{"formula": "Y-Ni-Zn compound YNi5Zn7", "sg": "Imm2, no. 44", "xc": "DFT-r2SCAN", "incompressibility [GPa]": 132}
{"formula": "rubidium hexafluoroantimonate", "sg": "R-3, no. 148", "xc": "r2SCAN+rVV10", "incompressibility [GPa]": 23}
{"formula": "yttrium sesquitelluride", "sg": "Fddd, no. 70", "xc": "DFT-r2SCAN", "incompressibility [GPa]": 33}
{"formula": "magnesium aluminum telluride MgAl2Te4", "sg": "I-4, no. 82", "xc": "r2SCAN+rVV10", "incompressibility [GPa]": 32}